## TiNi2Al5 in I4/mmm
HSE06 hybrid DFT results
D(E) averaged from about 0.4 eV below to about 0.4 eV above EF: 0.239 states/eV per atom

## PdPtGe in I-4m2, (100) facet, film thickness 7.9 Å
DFT-LDA results
calculated band-gap energy: 0.00 eV

## 4Hb-tantalum diselenide
rVV10 results
remark: doubtful: the cell may not be fully relaxed
c-axis lattice parameter: 25.32 angstrom
measured: a = 3.46, c = 25.18 Å (4H(b))

## strontium orthogermanate in Fddd, Si replacing Ge (Si_Ge), substituted fraction x = 1/4
HSE06 hybrid DFT results
calculated widest band gap in the vicinity of the Fermi level: 5.276 eV
calculated energy separation between the highest filled and lowest empty states: 5.276 eV

## BaCoSi2, (100) film, with a thickness of about 10 Å, orientation given in the ordered crystal's own axes
r2SCAN meta-GGA results
E_vac − EF: 2.89 eV

## NaBaTa2O6 in C2/m, N replacing O (N_O) (site 2 of 2), substituted fraction x = 1/18
HSE06 hybrid DFT results
D(E) averaged from about 0.4 eV below to about 0.4 eV above EF: 0.135 states/eV per atom

## Mn2AlSi in P4/mmm, (110) facet, film thickness 6.1 Å
r2SCAN meta-GGA results
surface energy γ: 1.14 J m-2

## VFe2Pd6 in Fmmm, (001) facet, film thickness 11.5 Å
r2SCAN meta-GGA results
remark: doubtful
D(E) averaged from about 0.2 eV below to about 0.2 eV above EF: 0.768 states/eV per atom
spin polarisation near the Fermi level: -54.27 %
maximum site-projected spin moment: 3.416 μB

## In5GaP6 in C2, (100) surface, 12.3 Å film
DFT-LDA results
CBM depth below vacuum: 4.13 eV

## MoNiAs in P-62m, (10-10) facet, film thickness 5.2 Å
DFT (PBEsol) results
D(E) averaged from about 0.2 eV below to about 0.2 eV above EF: 1.036 states/eV per atom

## La6RhSn2 in P-62m, (10-10) surface, 22.0 Å film
BLYP results
D(E) averaged from about 0.2 eV below to about 0.2 eV above EF: 1.150 states/eV per atom

## CaIrSn in P4/nmm
r2SCAN meta-GGA results
calculated band-gap energy: 0.00 eV

## Ba3Sc2ZrO9 in P-3m1, Lu replacing Sc (Lu_Sc), substituted fraction x = 1/4
r2SCAN meta-GGA results
cell parameter a: 5.947 angstrom
c-axis lattice parameter: 7.304 angstrom
average distance from the impurity site to the 6 nearest atoms: 2.157 angstrom
volume change per atom: 1.395 %

## Ga2Al6N4Sb3As in Cm
DFT (PBEsol) results
volume per atom: 18.1 Å^3/atom

## Zr4AuAg in P4/mmm
r2SCAN meta-GGA results
D(E) averaged from about 0.4 eV below to about 0.4 eV above EF: 0.644 states/eV per atom

## CuHgSeBr in Pmma, Al replacing Hg (Al_Hg) (site 2 of 2), substituted fraction x = 1/8
HSE06 hybrid DFT results
remark: doubtful: it includes the strain energy of another functional's geometry
substitutional energy: -0.14 eV

## UAu2Al2 in Cmme
MS0 results
remark: not the ground state
net spin moment: 0.58 Bohr magnetons per atom

## MnFe2PtNi2 in P4mm, (110) facet, film thickness 5.6 Å
HSE06 hybrid DFT results
remark: not the ground state; doubtful: the cells may be in different spin or electronic states, so their differences needn't come from the stated change
D(E) averaged from about 0.2 eV below to about 0.2 eV above EF: 0.199 states/eV per atom
spin polarisation near the Fermi level: 14.49 %
maximum site-projected spin moment: 4.371 μB

## silicon in Ia-3, substitutional Ru (Ru_Si), substituted fraction x = 1/64
HSE06 hybrid DFT results
remark: doubtful: the k-mesh, or the interpolation on it, may be too coarse
calculated widest band gap in the vicinity of the Fermi level: 0.297 eV
calculated energy separation between the highest filled and lowest empty states: 0.297 eV
measured: undoped Si (BC8, Ia-3): band gap 0.03 eV (direct)

## Y2PTe in R-3m, neutral P vacancy, 28-atom cell, from the pure elements
DFT (PBEsol) results
energy of formation: 4.16 eV

## MnHfF6 in Fm-3m, neutral Hf self-interstitial (Hf_i), cell size N_atoms = 32
DFT (PBEsol) results
net μ_spin per cell: 22 μB
maximum site-projected spin moment: 4.331 μB

## Y3PSb2 in I4/mmm
DFT-LDA results
D(E) averaged from about 0.2 eV below to about 0.2 eV above EF: 0.140 states/eV per atom

## Se2O in C2
EV93 results
optical absorption threshold at 10 per micron: 1.919 eV
reflectivity at 589 nm: 41.79 %
optical constant k at λ = 589 nm: 1.133
refractive index n (λ = 193 nm): 1.128
optical constant k at λ = 193 nm: 1.336

## TaW2Sn in Ama2
MACE-MPA-0 (machine-learned potential) results
volume per atom: 17.2 Å^3/atom